Calculated properties

1. gaseous SnCl3(acac), acac: acetylacetonato: PBE0-D3(BJ) shortest Sn-Cl distance (centre to ligand) 2.311 Å, longest Sn-Cl distance (centre to ligand) 2.334 Å, shortest Sn-O distance (centre to ligand) 2.052 Å, longest Sn-O distance (centre to ligand) 2.122 Å, intrinsic atomic orbital charge on the central Sn 1.47 e, Bader charge on the central Sn 2.27 e